Simulation summary

We ran DFT (r2SCAN) on Ca₄Cu₅Si₃ [Cm] and found that its mean Ca Bader volume is 13.4 Å³, its mean Cu Bader volume is 19.4 Å³ and its mean Si Bader volume is 23.0 Å³. When Ti₅C₄N [Immm] is calculated with DFT (r2SCAN), the mean Ti Bader volume is 7.7 Å³, the mean C Bader volume is 12.4 Å³ and the mean N Bader volume is 11.6 Å³. We ran DFT (r2SCAN) on Co₃In₄ [R3̄m] and found that its mean Co Bader volume is 14.4 Å³ and its mean In Bader volume is 19.1 Å³. When Sr₅Cu₃ [I4/mcm] is calculated with DFT (r2SCAN), the mean Sr Bader volume is 26.3 Å³ and the mean Cu Bader volume is 42.9 Å³. We ran DFT (r2SCAN) on NiRhPt [Cmcm] and found that its mean Ni Bader volume is 10.0 Å³, its mean Rh Bader volume is 13.9 Å³ and its mean Pt Bader volume is 16.2 Å³. When Na₂ErWO₄(PO₄) [Ibca] is calculated with DFT (r2SCAN), the mean Na Bader volume is 9.8 Å³, the mean Er Bader volume is 11.9 Å³, the mean W Bader volume is 11.7 Å³, the mean P Bader volume is 2.7 Å³ and the mean O Bader volume is 17.1 Å³. We ran DFT (r2SCAN) on VCr₂Si₆ [C222] and found that its mean V Bader volume is 9.3 Å³, its mean Cr Bader volume is 10.1 Å³ and its mean Si Bader volume is 13.0 Å³. We ran DFT (r2SCAN) on Cu₆Zn₂Si [C2/m] and found that its mean Cu Bader volume is 11.8 Å³, its mean Zn Bader volume is 11.7 Å³ and its mean Si Bader volume is 13.7 Å³. We ran DFT (r2SCAN) on Ga₅Sn₄ [I4/mmm] and found that its mean Ga Bader volume is 19.9 Å³ and its mean Sn Bader volume is 25.4 Å³. When La3IrIn2 [Cmmm] is calculated with DFT (r2SCAN), the mean La Bader volume is 26.1 Å³, the mean Ir Bader volume is 31.7 Å³ and the mean In Bader volume is 37.2 Å³. When Ge₄Te₃Se [P2/c] is calculated with r²SCAN+rVV10, the mean Ge Bader volume is 20.1 Å³, the mean Te Bader volume is 32.8 Å³ and the mean Se Bader volume is 28.1 Å³. We ran r²SCAN+U on Sr₃BiFe₂O₉ [P3̄m1] and found that its mean Sr Bader volume is 16.2 Å³, its mean Bi Bader volume is 11.6 Å³, its mean Fe Bader volume is 6.9 Å³ and its mean O Bader volume is 12.9 Å³. We ran r²SCAN+rVV10 on Li₂AgSbSe₄ [I4̄] and found that its mean Li Bader volume is 3.8 Å³, its mean Ag Bader volume is 23.8 Å³, its mean Sb Bader volume is 22.7 Å³ and its mean Se Bader volume is 37.8 Å³. When ZnCo₃F₈ [C222] is calculated with r²SCAN+U, the mean Zn Bader volume is 8.7 Å³, the mean Co Bader volume is 9.7 Å³ and the mean F Bader volume is 14.8 Å³. We ran r²SCAN+rVV10 on K₆Na₃GaP₄ [P6₃/mmc] and found that its mean K Bader volume is 22.2 Å³, its mean Na Bader volume is 10.9 Å³, its mean Ga Bader volume is 18.9 Å³ and its mean P Bader volume is 45.6 Å³. We ran DFT (r2SCAN) on CsSr(N3)3 [C2/c] and found that its mean Cs Bader volume is 35.4 Å³, its mean Sr Bader volume is 17.6 Å³ and its mean N Bader volume is 14.3 Å³.